Simulation summary

Sn3GeSb4 in P-3m1, trigonal
functional: DFT-PBE
volume: 28.7 Å³/atom

SnGeSe4, 2D sheet
functional: PBE+SOC
electron affinity: 5.54 eV

Cd6S5Se in P3m1, Ag substituting for Cd (site 3 of 6), 16.7% Ag
functional: DFT (LDA)
remark: doubtful
net spin moment of the cell: 0.142 μB
largest spin moment on one atom: 0.051 μB

1T-SnSe2 in P-3m1, sheet, 4 layers
functional: MS2
electron affinity: 5.17 eV
measured: SnSe2 (P-3m1): electron affinity 5.18 eV (n-type)

Fe2Co2Ni3Pt in I4mm, tetragonal
functional: DFT-PBEsol
net moment: 1.34 μB/atom

face-centered cubic strontium (001) surface, 12.0 Å film
functional: RPBE
work function: 2.42 eV
measured: Sr (Fm-3m): work function 2.74 eV (approximate, photoelectric threshold)

Ag6AsPO8 in P23, cubic
functional: DFT-PBEsol
energy of formation: -0.82 eV/atom

PtCoSi4 (11-20) surface in R-3m, rhombohedral, 5.8 Å film
functional: DFT-PBEsol
surface energy: 1.63 J/m2

Sr2TiSnO6 in I4/m, tetragonal
functional: SCAN
calculated band gap: 3.57 eV

3R-copper(I) aluminate, neutral Al antisite on the Cu site (Al_Cu), under +0.8% of biaxial strain in the (0001) plane, 28-atom cell, from the pure elements
functional: DFT (r2SCAN)
remark: doubtful: it includes the strain energy of another functional's geometry
defect formation energy: -0.11 eV

B2O3 in R-3c, sheet, 1 layer
functional: rev-vdW-DF2
cleavage energy: 0.25 J/m2

SnAsSe3, In substituting for Sn (In_Sn) in a sheet, 1 in 6
functional: DFT-PBEsol
remark: doubtful
net spin moment of the cell: 0.495 μB
largest spin moment on one atom: 0.032 μB